DFT results

According to PBEsol on HSE06 geometries, a C–Ge defect pair (C_i–Ge_C) in cubic diamond (C) (charge -1, spin 1/2, about Cs symmetry, nucleus: C with 3 C at 1.33 to 1.40 Å, part of the defect and with the most spin) has an isotropic ¹³C hyperfine coupling a of 48.4 MHz, an axial ¹³C hyperfine coupling b (A∥ = a + 2b) of 71.8 MHz and a net spin on the atom (in its Voronoi cell) of 0.600 electrons.

At the PBEsol on HSE06 geometries level, a defect pair of a vanadium dopant on a Si site and a Mg dopant on a Si site in 4H-SiC (P63mc) (4H polytype, charge +1, spin 1, on the hexagonal site of Si and the quasi-cubic site of Si, about Cs symmetry, nucleus: C with 3 Si at 1.85 to 1.86 Å and 1 Mg at 2.16 Å, 3.41 Å from the atom with the most spin) shows an isotropic ¹³C hyperfine coupling a of 11.9 MHz, an axial ¹³C hyperfine coupling b (A∥ = a + 2b) of 12.1 MHz and a net spin on the atom (in its Voronoi cell) of 0.271 electrons.